WC predicts that the (110) face of V<sub>2</sub>MoMn [F-43m, No. 216] (thickness t = 10.4 Å) has a mean density of states in a window of roughly ±0.2 eV centred on E<sub>F</sub> of 1.003 states/eV per atom.
DFT (PBEsol) predicts that the (001) face of La<sub>2</sub>PdNiCu [P2<sub>1</sub>/m, No. 11] (thickness t = 14.0 Å) has an average nearest-neighbor distance of 2.628 angstrom, a vertical distance between the film's topmost and bottommost nuclei of 12.05 angstrom and a minimum distance between any two atoms of 2.368 angstrom.
HSE06 hybrid DFT gives La<sub>3</sub>IrO<sub>7</sub> [Cmcm, No. 63] (remark: doubtful: it includes the strain energy of another functional's geometry) a ΔH<sub>f</sub> of -2.7 eV per atom.
MACE-MPA-0 (machine-learned potential) predicts that Ba<sub>5</sub>Se<sub>3</sub>STe [Imm2, No. 44] has a ΔH<sub>f</sub> of -2.0 eV per atom.